DFT results

PBEsol run on SrGa2H2 (P-3m1, #164), using the BaGa2H2 cell parameters finished: mean density of states in a window of roughly ±0.2 eV centred on EF = 0.046 states/eV per atom